{"formula": "Si–Si bond scission by HF2⁻ in water for the silicon model cluster Si(SiH3)F2–SiH3", "case": "with 3 extra explicit water molecules and 1 M etchant, via an associative route", "xc": "DLPNO-CCSD(T)/CBS//B3LYP-D4 plus ωB97M-V/SMD solvation", "remark": "this method missed its lab check; in ωB97M-V/SMD it lies below a neighboring minimum, so is no barrier from that side; the vibrations don't confirm a saddle", "first transition-state free energy referenced to the reactants at infinite separation (silicon–fluorine bond formation, 25 °C) [kJ mol⁻¹]": 17.3}
{"formula": "In-As bond breaking by H2SO4(aq) in InAs modeled as an In(OH)2(H2O)-AsH2 cluster", "case": "reactants plus 3 explicit H2O, preformed etchant complex conc. 1 M, incoming group attaches to the metal first", "xc": "r2SCAN-D4/SMD//B3LYP-D4", "remark": "this method missed its lab check; a structure keeps a stray imaginary mode; includes the metal's uptake of water; the metal may hold too few waters", "first transition-state free energy referenced to the reactants at infinite separation (indium–oxygen bond formation, 25 °C) [kJ mol⁻¹]": -55.2}
{"formula": "rupture of the Si–H bond in Si(OH)F2-H on reaction with F⁻ in aqueous medium", "case": "with 3 extra explicit water molecules and 1 M etchant, via an associative route", "xc": "PBE0-D3(BJ)/SMD//B3LYP-D4", "remark": "this method missed its lab check; no saddle was found, so a constrained structure stands in for it", "first transition-state free energy referenced to the reactants at infinite separation (silicon–fluorine bond formation, 25 °C) [kJ mol⁻¹]": 19.1}
{"formula": "SiH2(GeH3)-GeH3 + OH⁻ + N(CH3)4⁺ reaction (aqueous, Si-Ge cleavage, SiGe cluster model)", "case": "extra explicit H2O: 3, etchant: 1 mol/L, preassociated, mechanism: associative", "xc": "ωB97M-V/C-PCM//B3LYP-D4", "remark": "this method missed its lab check; a structure keeps a stray imaginary mode; the vibrations don't confirm a saddle", "first transition-state free energy referenced to the reactants at infinite separation (silicon–oxygen bond formation, 25 °C) [kJ mol⁻¹]": 38.3}
{"formula": "the aqueous oxidation of the Ge-Ge bond of Ge(GeH3)F2-GeH3 (a cluster model of germanium) by peracetic acid", "case": "3 further explicit waters, etchant at 1 mol/L, multistep oxidation", "xc": "PBE0-D3(BJ)/SMD//B3LYP-D4", "remark": "this method missed its lab check; in ωB97M-V/SMD it lies below a neighboring minimum, so is no barrier from that side", "ΔG_TS1 referenced to the separate reactants (Ge–O bond making and H transfer, T = 25 °C) [kJ mol⁻¹]": 37.1}
{"formula": "the aqueous cleavage of the Si-Si bond of SiH(OH)-Si on an edge of a ten-atom cage cut from silicon and capped with H, as on a (100) face (a cluster model of silicon) by HF", "case": "3 further explicit waters, etchant at 1 mol/L, associative path", "xc": "ωB97M-V/SMD//B3LYP-D4", "remark": "this method missed its lab check; in ωB97M-V/SMD it lies below a neighboring minimum, so is no barrier from that side", "ΔG_TS1 vs. isolated reactants (Si–F bond making plus 2 H transfers, T = 25 °C) [kJ mol⁻¹]": 53.1}
{"formula": "aqueous cleavage of the Si-O bond of Si(C3H7)(OH)2-OSiH3 (a cluster model of a low-k film or a silane's monolayer) by water", "case": "+3 explicit H2O, pure H2O, associative", "xc": "ωB97M-V/C-PCM//B3LYP-D4", "remark": "this method missed its lab check; in ωB97M-V/SMD it lies below a neighboring minimum, so is no barrier from that side", "ΔG_TS1 vs. isolated reactants (Si–O bond making plus 2 H transfers, T = 25 °C) [kJ mol⁻¹]": 110.1}
{"formula": "reaction in which H2O2 in water oxidizes the germanium–silicon bond of the SiGe model cluster Ge(SiH3)(OH)2-SiH3", "case": "1 M etchant, +4 explicit H2O, multi-step oxidation", "xc": "ωB97M-V/C-PCM//B3LYP-D4", "remark": "this method missed its lab check; in ωB97M-V/SMD it lies below a neighboring minimum, so is no barrier from that side", "ΔG_TS1 vs. isolated reactants (Si–O bond making plus 2 H transfers, T = 25 °C) [kJ mol⁻¹]": 69.3}
{"formula": "aqueous MoO2(OH)-OMoO2OH + H2O2 reaction (Mo–O cleaved, etchant O–O bond preserved, MoO3 cluster model)", "case": "3 additional explicit H₂O, etchant at 1 mol L⁻¹, path starting with binding of the new group at the metal center", "xc": "LC-ωPBE-D3(BJ)/SMD//B3LYP-D4", "remark": "this method missed its lab check; no saddle was found, so a constrained structure stands in for it; includes the metal's uptake of water; the metal may hold too few waters; forms with a further bridge, which can be much lower, were left out", "first transition-state free energy referenced to the reactants at infinite separation (molybdenum–oxygen bond formation, 25 °C) [kJ mol⁻¹]": 27.3}
{"formula": "Si–O bond scission in Si(OH)3-OSi(OH)3, a molecular model of SiO2, via acidic hydrolysis with H3O⁺ in water", "case": "with 2 extra explicit water molecules and 1 M etchant, via an associative route", "xc": "r2SCAN-D4/SMD//B3LYP-D4", "remark": "this method missed its lab check; in ωB97M-V/SMD it lies below a neighboring minimum, so is no barrier from that side; probably too high, as the hydronium must stay beside the bond", "ΔG_TS1 referenced to the separate reactants (Si–O bond making and H transfer, T = 25 °C) [kJ mol⁻¹]": 73.0}
{"formula": "rupture of the Si–Br bond on acid (H3O⁺) hydrolysis of SiH3-Br in water", "case": "with 3 extra explicit water molecules and 1 M etchant, via an associative route", "xc": "r2SCAN-D4/SMD//B3LYP-D4", "remark": "this method missed its lab check; no saddle was found, so a constrained structure stands in for it; probably too high, as the hydronium must stay beside the bond", "first transition-state free energy referenced to the reactants at infinite separation (silicon–oxygen bond formation, 25 °C) [kJ mol⁻¹]": 54.3}
{"formula": "aqueous cleavage of the Si-O bond of Si(OSiH3)2(SiH3)-OSiH3 (a cluster model of silicon's native oxide) by F⁻", "case": "with 3 extra explicit water molecules and 1 M etchant, via an associative route", "xc": "ωB97M-V/SMD//B3LYP-D4", "remark": "this method missed its lab check; in ωB97M-V/SMD it lies below a neighboring minimum, so is no barrier from that side", "first transition-state free energy referenced to the reactants at infinite separation (silicon–fluorine bond formation, 25 °C) [kJ mol⁻¹]": 35.5}
{"formula": "aqueous oxidation of the Si-C bond of Si(OH)3-CH2SiH3 (a cluster model of SiC or SiCO) by H2O2", "case": "1 M etchant, +3 explicit H2O, multi-step oxidation", "xc": "LC-ωPBE-D3(BJ)/SMD//B3LYP-D4", "remark": "this method missed its lab check; in ωB97M-V/SMD it lies below a neighboring minimum, so is no barrier from that side", "ΔG_TS1 vs. isolated reactants (Si–O bond making plus 2 H transfers, T = 25 °C) [kJ mol⁻¹]": 94.2}
{"formula": "reaction in which Br2 in water oxidizes the indium–phosphorus bond of the InP model cluster InCl2(H2O)-PH2", "case": "1 M etchant, +3 explicit H2O, multi-step oxidation", "xc": "ωB97M-V/C-PCM//B3LYP-D4", "remark": "this method missed its lab check; no saddle was found, so a constrained structure stands in for it; includes the metal's uptake of water; the metal may hold too few waters", "Gibbs energy of the first transition state relative to the separated reactants (P-Br forms and Br-Br breaks, 25 °C) [kJ/mol]": 15.2}
{"formula": "neutral hydrolysis of the Si–C bond of the SiC or SiCO model cluster Si(OH)3-CH(SiH3)2 in water", "case": "+3 explicit H2O, pure H2O, associative", "xc": "r2SCAN-D4/SMD//B3LYP-D4", "remark": "this method missed its lab check; in ωB97M-V/SMD it lies below a neighboring minimum, so is no barrier from that side", "ΔG_TS1 vs. isolated reactants (Si–O bond making plus 2 H transfers, T = 25 °C) [kJ mol⁻¹]": 83.7}
{"formula": "Ge–Si bond cleavage in Ge(GeH3)(SiH3)(OH)-SiH3 (a cluster model of SiGe) by F⁻ in aqueous solution", "case": "adduct-free direct pathway, 1 M etchant, 3 added explicit waters", "xc": "PBE0-D3(BJ)/SMD//B3LYP-D4", "remark": "this method missed its lab check; no saddle was found, so a constrained structure stands in for it", "TS1 Gibbs energy minus the sum of the isolated reactant Gibbs energies (Ge-F formation, Ge-Si scission, T = 25 °C) [kJ mol⁻¹]": 145.9}
{"formula": "cleavage of the Ge-H bond in GeH(GeH3)F-H (Ge cluster model) by aqueous OH⁻", "case": "with 3 extra explicit water molecules and 1 M etchant, via an associative route", "xc": "PBE0-D3(BJ)/SMD//B3LYP-D4", "remark": "this method missed its lab check; no saddle was found, so a constrained structure stands in for it; in ωB97M-V/SMD it lies below a neighboring minimum, so is no barrier from that side", "first transition-state free energy referenced to the reactants at infinite separation (germanium–oxygen bond formation, 25 °C) [kJ mol⁻¹]": 30.1}
{"formula": "reaction in which Cl2 in water oxidizes the gallium–phosphorus bond of the GaP model cluster Ga(OH)2(H2O)-PH2", "case": "1 M etchant, +3 explicit H2O, multi-step oxidation", "xc": "ωB97M-V/SMD//B3LYP-D4", "remark": "this method missed its lab check; no saddle was found, so a constrained structure stands in for it; includes the metal's uptake of water; the metal may hold too few waters", "Gibbs energy of the first transition state relative to the separated reactants (P-Cl forms and Cl-Cl breaks, 25 °C) [kJ/mol]": 6.4, "G(TS2) − ΣG(isolated reactants) for the P–Cl bond-forming step at 25 °C [kJ mol⁻¹]": -198.0}
{"formula": "Si–Ge oxidation reaction between HO2⁻ and the SiHF2–GeH3 molecular cluster model of SiGe in aqueous solution", "case": "1 M etchant, +3 explicit H2O, multi-step oxidation", "xc": "ωB97M-V/C-PCM//B3LYP-D4", "remark": "this method missed its lab check; no saddle was found, so a constrained structure stands in for it; in ωB97M-V/SMD it lies below a neighboring minimum, so is no barrier from that side", "first transition-state free energy referenced to the reactants at infinite separation (silicon–oxygen bond formation, 25 °C) [kJ mol⁻¹]": 26.0}
{"formula": "hydrolytic cleavage of Si–H by liquid water in the Si(GeH3)2(OH)–H cluster representing SiGe", "case": "+3 explicit H2O, pure H2O, associative", "xc": "PBE0-D3(BJ)/SMD//B3LYP-D4", "remark": "this method missed its lab check; in ωB97M-V/SMD it lies below a neighboring minimum, so is no barrier from that side", "ΔG_TS1 vs. isolated reactants (Si–O bond making plus 2 H transfers, T = 25 °C) [kJ mol⁻¹]": 74.9}
{"formula": "the aqueous oxidation of the Si-H bond of Si(GeH3)2(SiH3)-H (a cluster model of SiGe) by H2O2", "case": "3 further explicit waters, etchant at 1 mol/L, multistep oxidation", "xc": "r2SCAN-D4/SMD//B3LYP-D4", "remark": "this method missed its lab check; in ωB97M-V/SMD it lies below a neighboring minimum, so is no barrier from that side", "ΔG_TS1 vs. isolated reactants (Si–O bond making plus 2 H transfers, T = 25 °C) [kJ mol⁻¹]": 83.7}
{"formula": "aqueous cleavage of the Si-Br bond of Si(SiH3)3-Br (a cluster model of silicon after a halogen's etch) by HO2⁻ (keeping its O-O bond)", "case": "with 3 extra explicit water molecules and 1 M etchant, via an associative route", "xc": "LC-ωPBE-D3(BJ)/SMD//B3LYP-D4", "remark": "this method missed its lab check; no saddle was found, so a constrained structure stands in for it; in ωB97M-V/SMD it lies below a neighboring minimum, so is no barrier from that side", "first transition-state free energy referenced to the reactants at infinite separation (silicon–oxygen bond formation, 25 °C) [kJ mol⁻¹]": 24.5}
{"formula": "Si-H bond breaking in SiF3-H (etchant: HF, solvent: water)", "case": "with 3 extra explicit water molecules and 1 M etchant, via an associative route", "xc": "LC-ωPBE-D3(BJ)/SMD//B3LYP-D4", "remark": "this method missed its lab check; in ωB97M-V/SMD it lies below a neighboring minimum, so is no barrier from that side", "ΔG_TS1 vs. isolated reactants (Si–F bond making plus 2 H transfers, T = 25 °C) [kJ mol⁻¹]": 28.3}
{"formula": "cleavage of the Si–C bond in SiF3-CH3, a molecular model of low-k organosilicate glass, by the F⁻ ion in water", "case": "1 further explicit water, etchant at 1 mol/L, associative path", "xc": "LC-ωPBE-D3(BJ)/SMD//B3LYP-D4", "remark": "this method missed its lab check; no saddle was found, so a constrained structure stands in for it; in ωB97M-V/SMD it lies below a neighboring minimum, so is no barrier from that side; with so few waters the separated reactants lie too high, so the etchant seems too reactive", "first transition-state free energy referenced to the reactants at infinite separation (silicon–fluorine bond formation, 25 °C) [kJ mol⁻¹]": 29.5}